Simulation summary

[r²SCAN+rVV10] Hf2V3Pt in R-3m, #166, Pd_Pt, site fraction 1/4: substitution energy = 1.5 eV
[HSE06 hybrid DFT] InGa4P4As in Imm2, #44, Sn_Ga (site 3 of 4), site fraction 1/12: substitution energy = 2.1 eV
[PET-MAD-S 1.6+D3(BJ) (machine-learned potential)] ZrPtSe4 in C2/m, #12, I_Se (next to 3 Pt), site fraction 1/24: substitution energy = 0.5 eV
[r²SCAN+SOC] Sc3Ir2Ga3 in P31m, #157, La_Sc, site fraction 1/9 (remark: doubtful: it includes the strain energy of another functional's geometry): substitution energy = 0.2 eV
[DFT (PBEsol)] MgZrRhZn in F-43m, Cd substituting for Mg, 1 in 8: substitution energy = 0.4 eV
[DFT-LDA] NiAl7 in Fm-3m, Sn substituting for Al (next to 12 Al), 1 in 28 (remark: doubtful: it includes the strain energy of another functional's geometry): substitution energy = 1.3 eV
[SOGGA] WInO4 in P21/c, #14, S_O (2-fold site), site fraction 1/16 (remark: doubtful: it includes the strain energy of another functional's geometry): substitution energy = 3.6 eV
[optPBE-vdW] SrIrZn2 in P63/mmc, #194, Au_Zn, site fraction 1/16 (remark: doubtful: it includes the strain energy of another functional's geometry): substitution energy = 0.0 eV
[DFT (PBEsol)] La3Zn8In3 in C2/m, Cd substituting for In (8-fold site), 1 in 6: substitution energy = 0.2 eV
[MACE-MPA-0 (machine-learned potential)] ZnTe in F-43m, W substituting for Zn, 1 in 16: substitution energy = 4.4 eV
[PET-OMat-S (machine-learned potential)] Ir4Ni in C2/m, Cu substituting for Ir, 1 in 24: substitution energy = 0.4 eV
[HSE06 hybrid DFT] SnGe5SSe5 in Pm, P substituting for Se (site 5 of 5), 1 in 10 (remark: doubtful: it includes the strain energy of another functional's geometry): substitution energy = 1.0 eV
[PET-OMat-S (machine-learned potential)] RuIrCo in I4mm, #107, Pd_Ru, site fraction 1/9: substitution energy = 0.2 eV
[HSE06 hybrid DFT] Ta2Co in I4/mcm, #140, Cd_Ta, site fraction 1/16: substitution energy = 1.6 eV
[r²SCAN+rVV10] MgCu2O3 in Pmmn, #59, F_O (4-fold site), site fraction 1/24: substitution energy = -0.7 eV
[HSE06 hybrid DFT] FeCo2NiSe6 in R3, #146, Mn_Co (site 2 of 2), site fraction 1/6: substitution energy = -3.1 eV
[DFT (PBEsol)] wurtzite BP, Sb_B, site fraction 1/36 (remark: doubtful): substitution energy = 6.2 eV
[WC] hexagonal YSi2, Ge_Si, site fraction 1/16 (remark: doubtful: it includes the strain energy of another functional's geometry): substitution energy = 0.1 eV
[HSE06 hybrid DFT] CaLa5S8 in I-4, #82, Gd_La (site 1 of 2), site fraction 1/10 (remark: doubtful: the cells may be in different spin or electronic states, so their differences needn't come from the stated change): substitution energy = 0.4 eV
[SevenNet-l3i5 (machine-learned potential)] VMo7 in P4/mmm, Cr substituting for V, 1 in 4: substitution energy = 0.3 eV
[r2SCAN meta-GGA] CaRuFeSi2 in I-4m2, #119, Os_Fe, site fraction 1/5: substitution energy = -1.0 eV
[rVV10] Sn3O4 in P21/c, #14, Mo_Sn (3-fold site), site fraction 1/12: substitution energy = 3.1 eV
[rev-vdW-DF2] LaPdIn4Ga2 in P4/mmm, #123, Mg_In, site fraction 1/16 (remark: doubtful: it includes the strain energy of another functional's geometry): substitution energy = -0.4 eV
[BEEF-vdW] TiRu2NiAl2 in P4mm, #99, Sn_Al (next to 5 Al, 4 Ni, 4 Ru and 1 Ti), site fraction 1/8 (remark: doubtful: it includes the strain energy of another functional's geometry): substitution energy = 1.2 eV